Simulation summary

formula  space group  system  method  remark  result
cubic LiBa$_4$B$_3$N$_6$  Im$\bar{3}$m  -  r2SCAN meta-GGA  -  magnetization M 0.0 Bohr magnetons per atom
orthorhombic Ho$_2$Ir$_3$Ga$_9$(1 1 0) surface  Cmcm  -  r2SCAN meta-GGA  -  surface formation energy 1.4 J/m^2
monoclinic ordered Y$_2$Zr$_{0.25}$Ti$_{0.75}$SnO$_7$  P2/m  -  r2SCANh  -  magnetization M 0.0 Bohr magnetons per atom
monoclinic CuCrAs$_2$S$_6$  P2$_1$/c  -  r2SCAN+rVV10  -  E$_f$ -0.3 eV atom⁻¹
orthorhombic Y$_3$Ag$_3$Ga$_8$(0 1 2) surface  Immm  -  DFT (PBEsol)  -  E$_{vac}$ − E$_F$ 4.0 eV
Ta4W2Mo3  P-3m1  -  r2SCAN meta-GGA  -  rigidity modulus 91 GPa; Young modulus 245 GPa
Y16Si31P  Fmm2  -  DFT (PBEsol)  -  bulk modulus B 88 GPa
cubic AuIn$_{31}$Sb$_{32}$  P$\bar{4}$3m  -  r2SCAN+rVV10  -  magnetization M 0.0 Bohr magnetons per atom
HfNb2Re  Fm-3m  (110) surface  r2SCAN meta-GGA  -  E$_{vac}$ − E$_F$ 4.4 eV
tetragonal Hf$_3$GeO$_8$  I$\bar{4}$2m  -  DD-RSH-CAM with spin-orbit coupling  -  calculated band gap E$_g$ 7.5 eV
cubic TiW$_7$  Im$\bar{3}$m  -  DFT (PBEsol)  -  rigidity modulus 137 GPa; Young modulus 356 GPa
hexagonal Hf$_5$Ge$_3$  P6$_3$/mcm  -  r2SCAN meta-GGA  −2.83 eV and −3.37 eV on other faces  energy of fluorine adsorption with the regularized-restored SCAN (r²SCAN) functional -3.011 eV